Calculated properties

- hexagonal gallium monosulfide, Sb incorporated on the Ga sublattice (SbGa), 1 in 16: RS-DDH calculated widest gap near the Fermi level 1.683 eV, calculated gap between filled and empty levels 1.683 eV [experimental value: undoped GaS (P63/mmc): band gap 2.5 eV]
- LiNbOsSn (1 1 0) [F-43m, no. 216], 13.4 Å film: GGA-PBEsol calculated band gap 0.0 eV